Computed values

DFT (r2SCAN) predicts that Mg2SnSiP4 (space group I-4) has a specific isochoric heat capacity cv at T = 298 K of 0.536 J/(g K).
r2SCAN+U predicts that Fe2MoO4 (space group C2/m) (at 300 K) has a cubic force at classical thermal amplitudes (% of harmonic) of 18, a percentage of the inverse lifetime of heat-carrying phonons due to four-phonon collisions of 3 and an off-diagonal contribution to lattice thermal conductivity in percent of 2.
DFT (r2SCAN) gives BaCaSn (space group P4/nmm) (at 600 K) a lattice thermal conductivity along the a axis within a single 100 nm grain of 0.93 W/m-K, a κL along b in a single 100 nm grain of 0.93 W/m-K and a κL along c in a single 100 nm grain of 0.69 W/m-K.
DFT (r2SCAN) predicts that GaAl(BO3)2 (space group R-3) has a Froehlich coupling parameter of the electron polaron of 2.57, a polaronic binding energy of a conduction electron of 237 meV, a polaron mass for electrons of 1.6 m₀, a Fröhlich α (holes) of 3.61, a polaron binding energy for holes of 345 meV and a polaronic hole mass of 5.2 m₀.
DFT (r2SCAN) predicts that gamma-Li3PS4 has a Froehlich coupling parameter of the electron polaron of 1.79, a polaronic binding energy of a conduction electron of 102 meV, a polaron mass for electrons of 1.6 m₀, a Fröhlich α (holes) of 1.98, a polaron binding energy for holes of 112 meV and a polaronic hole mass of 2.2 m₀.
r2SCAN+rVV10 predicts that BaCaMgP2 (space group Cmc21) has an RMS atomic displacement (Ba, a axis, 298 K) of 0.099 angstrom, an rms displacement of Ba along the b axis at 298 K of 0.095 angstrom, a r.m.s. amplitude of thermal vibration of Ba along the c-axis at T = 298 K of 0.124 angstrom, an RMS atomic displacement (Ca, a axis, 298 K) of 0.096 angstrom, an rms displacement of Ca along the b axis at 298 K of 0.108 angstrom and a r.m.s. amplitude of thermal vibration of Ca along the c-axis at T = 298 K of 0.088 angstrom.
DFT (r2SCAN) predicts that Sc2Se3 (space group C2/c) (at 300 K) has an ω at 50% κph accumulation of 46 cm⁻¹ and an ω at 90% κph accumulation of 124 cm⁻¹.
DFT (r2SCAN) gives Y2VO4(AsO4) (space group I-4m2) (at 600 K) a lattice thermal conductivity along the a axis within a single 100 nm grain of 3.4 W/m-K, a κL along b in a single 100 nm grain of 3.4 W/m-K and a κL along c in a single 100 nm grain of 4.9 W/m-K.
r2SCAN+U and HSE06 gives Co2PdRhO6 (space group R3) a low-frequency dielectric constant of 13.6.
r2SCAN+rVV10 gives ordered Hg0.5Zn0.5Te (space group I-42d) (at 300 K) a median MFP of heat-carrying phonons of 39 nm, a median vg of heat-carrying phonons of 1.6 km/s and a median lifetime of heat-carrying phonons of 29 ps.
HSE06+SOC predicts that electrons in C2H2N8O3Pb (space group C2/c) has a S at carrier concentration 1e+18 cm⁻³ and T = 900 K of -749 μV/K, a S at carrier concentration 1e+19 cm⁻³ and T = 900 K of -551 μV/K, a S at carrier concentration 1e+20 cm⁻³ and T = 900 K of -353 μV/K and a S at carrier concentration 1e+21 cm⁻³ and T = 900 K of -156 μV/K.
DFT (r2SCAN) gives LiCdBO3 (space group P-1) (at 600 K) a lattice thermal conductivity along the a axis within a single 100 nm grain of 2.2 W/m-K, a κL along b in a single 100 nm grain of 2.5 W/m-K and a κL along c in a single 100 nm grain of 1.8 W/m-K.
hybrid DFT (HSE06) gives AgMgP2O7 (space group C2) a clamped-ion dielectric permittivity ε(∞) of 3.67, a refractive index (RI) of 1.92, a birefringence Δn of 0.379, an optical reflectivity at photon energies below Eg of 0.099 and a high-frequency polarizability α∞ of 14.1 Å³ per formula unit.
DFT (r2SCAN) gives SrAcAl3O7 (space group Cmm2) a √⟨u²⟩ per Cartesian component for Sr at 0 K of 0.040 angstrom, a √⟨u²⟩ per Cartesian component for Al at 0 K of 0.043 angstrom, a √⟨u²⟩ per Cartesian component for Ac at 0 K of 0.030 angstrom and a √⟨u²⟩ per Cartesian component for O at 0 K of 0.057 angstrom.
DFT (r2SCAN) predicts that V5S4 (space group I4/m) has an E_form of -1.08 eV per atom.
HSE06+SOC predicts that holes in Ba2Ca(PO4)2 (space group C2/m) (remark: The holes are so heavy that they may hop rather than move in bands, which the calculation assumes) has a S at carrier concentration 1e+18 cm⁻³ and T = 900 K of 843 μV/K, a S at carrier concentration 1e+19 cm⁻³ and T = 900 K of 644 μV/K, a S at carrier concentration 1e+20 cm⁻³ and T = 900 K of 446 μV/K and a S at carrier concentration 1e+21 cm⁻³ and T = 900 K of 248 μV/K.